Calculated properties

Sr2LuRuO6 [P21/c]; r²SCAN; formation energy -2.75 eV per atom
YSbSe3 [P2_1/m], (001) facet; r²SCAN; ionization potential 5.87 eV
Al5Tm3O12 [Ia-3d]; r²SCAN; shear modulus 118 GPa; Young's modulus 295 GPa
SrSi2B2O8 [Pnma], temperature: 300; Boltzmann equation in PET-MAD, on a structure that the potential relaxed and DFT didn't; free path beyond which half of the heat is carried at 300 K by the Boltzmann equation in a learned potential 19.5 nm; lattice thermal conductivity along a at 300 K by the Boltzmann equation in a learned potential 3.49 W/(m K); lattice thermal conductivity along b at 300 K by the Boltzmann equation in a learned potential 5.55 W/(m K)
Ca2Ni7 [R-3m]; r²SCAN; ratio of the second-greatest to the greatest of the three principal plasma energies 1; share of sunlight that a flat surface absorbs 37 %; transmittance of daylight through a film 200 nm thick 0.00 %; plasmonic quality −ε1/ε2 at 555 nm 0.43; reflectance at 555 nm 60 %; contrast of the reflectance between polarisations at 555 nm 7 points
TaMg2N3 [Cmc2_1]; r²SCAN; lattice thermal conductivity along a at 300 K by the Boltzmann equation in r2SCAN 31.37 W/(m K); lattice thermal conductivity along b at 300 K by the Boltzmann equation in r2SCAN 32.29 W/(m K); lattice thermal conductivity along c at 300 K by the Boltzmann equation in r2SCAN 37.59 W/(m K); free path beyond which half of the heat is carried at 300 K by the Boltzmann equation in r2SCAN 185.1 nm; mean lattice thermal conductivity with one isotope of each element at 300 K by the Boltzmann equation in r2SCAN 34.48 W/(m K); share of the heat-carrying phonons' scattering that is by four-phonon collisions at 300 K by the Boltzmann equation in r2SCAN 2.2 %
InPtSr [Pnma]; the Boltzmann equation for a metal (r²SCAN, scaled by Ziman's formula, with PBEsol's spin-orbit correction); phonon-limited resistivity at 77 K by Ziman's formula in r2SCAN, with any correction for spin-orbit coupling 6.49 μΩ cm
Hf5BN4 [R-3m]; r²SCAN; formation energy -1.65 eV per atom
Pb2Sb2O7 [Ima2]; r²SCAN; computed band gap 2.42 eV
Pd2Ag [Immm], spin-orbit: if heavy; r²SCAN; phonon-limited resistivity at 300 K along the best direction in r2SCAN, with any correction for spin-orbit coupling 5.29 μΩ cm; ratio of the highest to the lowest resistivity by direction in r2SCAN, with any correction for spin-orbit coupling 1.28; phonon-limited resistivity at 77 K by Ziman's formula in r2SCAN, with any correction for spin-orbit coupling 1.03 μΩ cm; rise of the phonon-limited resistivity with temperature at 300 K in r2SCAN, with any correction for spin-orbit coupling 0.353 % per K; Drude lifetime of the electrons at 300 K in r2SCAN, with any correction for spin-orbit coupling 27.1 fs; plasma energy in r2SCAN 5.58 eV
CdMgSe2 [P-4m2]; r²SCAN; formation energy -1.11 eV per atom
CdBeSe2 [I-42d]; derived from AMSET without the carriers' screening of phonons (r²SCAN's bands fitted to HSE06's, with spin-orbit coupling), and from the phonons' Boltzmann equation (r²SCAN); peak figure of merit with holes at 600 K for the lattice scaled from 300 K 0.145
La2GeCl2 [P-3m1]; r²SCAN+rVV10; volume 28.8 Å³ per atom
DyCu3S3 [R-3]; HSE06 (remark: 4f levels left out); computed least direct gap 2.50 eV [observed: DyCu3S3 (trigonal, P-3): band gap = 1.6 eV (conductivity)]
Ag3Cd [I4/mmm]; isotropic Eliashberg theory in r²SCAN; superconducting temperature by isotropic Eliashberg theory 0.0 K
Mg4TiN4 [P-1]; perturbation theory (r²SCAN); electronic permittivity, as AMSET was given it 5.4
Fe11O12 [P-1]; r²SCAN+U; largest atomic moment 3.88 μB; magnetisation 0.00 T; lead of parallel spins over the best other order -52 meV per magnetic atom
Sr2Pd [Pnma]; r²SCAN+rVV10; volume 32.0 Å³ per atom
LiAsF6·3H2O [P63mc], (20-21) surface; r²SCAN+rVV10; surface energy 0.26 J/m²
Hf2GaN [P63/mmc]; r²SCAN; formation energy -1.22 eV per atom
Al3V2 [P4/m]; r²SCAN; net magnetic moment 0.00 μB per atom
BeCd3S4 [I-42m]; r²SCAN+rVV10; computed least direct gap 2.13 eV
ZnCo4 [I4/m], (110) facet; r²SCAN; surface energy 2.23 J/m²
LaBi5O9 [Cm], (100) surface; r²SCAN+rVV10 (remark: may be polar); surface energy 0.57 J/m²